Crystal; Symmetry; Case; Functional; Remark; Result
trigonal VWP₂; #164; -; PBEsol; -; "frequency of the lowest Γ-point optical mode (negative values denote imaginary frequencies) 204.4 cm-1; ρph(300 K) in the ab plane 23.74 μΩ cm; c-axis electron-phonon resistivity at 300 K 12.58 μΩ cm; λe-ph 0.287; electron mean free path at 300 K 7.362 nm"
tetragonal Ga₂AlP₂As; #119; at 4 GPa; r2SCAN; -; "frequency of the lowest Γ-point optical mode (negative values denote imaginary frequencies) 86.38 cm-1; lattice thermal conductivity at 300 K, averaged over x, y and z 36.69 W/m-K; in-plane (⊥ c) lattice thermal conductivity at 300 K 40.13 W/m-K; lattice thermal conductivity (κxx + κyy + κzz)/3 at 300 K with one isotope per element 37.37 W/m-K"
alpha-TiPd; -; +2.4% biaxial strain in the (100) plane, other dimensions held; PET-MAD-S 1.6 (machine-learned potential); -; frequency of the lowest Γ-point optical mode (negative values denote imaginary frequencies) 72.24 cm-1
tetragonal Zr₄TiZn; #123; -; LDA; -; frequency of the lowest Γ-point optical mode (negative values denote imaginary frequencies) 54.68 cm-1
monoclinic CsBeBrCl₂; #9; -2.4% uniaxial strain along [100]; r2SCAN; -; "frequency of the lowest Γ-point optical mode (negative values denote imaginary frequencies) 30.23 cm-1; one-third of the trace of the high-frequency dielectric tensor 2.585; isotropically averaged refractive index n(λ → ∞) 1.608"
cubic TaPtAl; #216; -; PET-MAD-S 1.6 (machine-learned potential); -; "frequency of the lowest Γ-point optical mode (negative values denote imaginary frequencies) 173.1 cm-1; lattice thermal conductivity at 300 K, averaged over x, y and z 33.41 W/m-K; lattice thermal conductivity (κxx + κyy + κzz)/3 at 300 K with one isotope per element 33.66 W/m-K"
rhombohedral ScLiS₂; #166; -; r2SCAN; -; "frequency of the lowest Γ-point optical mode (negative values denote imaginary frequencies) -137.3 cm-1; one-third of the trace of the high-frequency dielectric tensor 4.829; isotropically averaged refractive index n(λ → ∞) 2.197; birefringence n∥ − n⊥ relative to the optic axis -0.462"
rhombohedral MnCaSe₂; #166; -; MACE-MPA-0 (machine-learned potential); not the ground state; frequency of the lowest Γ-point optical mode (negative values denote imaginary frequencies) 91.99 cm-1
trigonal Nb₂W₃Mo₄; #164; -; PBEsol; -; frequency of the lowest Γ-point optical mode (negative values denote imaginary frequencies) 117.9 cm-1
full-Heusler FeCo₂Ge; -; +1.6% uniaxial strain along [111]; MACE-MPA-0 (machine-learned potential); -; frequency of the lowest Γ-point optical mode (negative values denote imaginary frequencies) 177.4 cm-1
BaPbNb2O6; Fm-3m; at 7.5 GPa; PBEsol; -; frequency of the lowest Γ-point optical mode (negative values denote imaginary frequencies) 47.66 cm-1
cubic Ba₂LuNbO₆; #225; -; BEEF-vdW; -; frequency of the lowest Γ-point optical mode (negative values denote imaginary frequencies) -45.05 cm-1